DFT results

With r2SCAN, we obtain for tetragonal Ga1 Ni4 Ti3 [P4/mmm, #123] a quadrupole coupling size (Ga) of 2.55 MHz and a highest NQR line (Ga) of 1.28 MHz. With r2SCAN, we obtain for ZrIr2Zn [Fm-3m] a mean Bader charge (Zr) of 1.81 e, a mean Bader charge (Ir) of -1.15 e and a mean Bader charge (Zn) of 0.48 e. With r2SCAN, we obtain for tetragonal Nb3 Ta4 Zn1 [P4/mmm, #123] a nearest neighbours (Ta–Zn) of 2.78 Å and a nearest neighbours (Ta–Nb) of 2.83 Å. With r2SCAN, we obtain for monoclinic Ce5 N6 Pa1 [C2/m, #12] a states at Fermi level with spin-orbit coupling of 0.71 per eV per atom.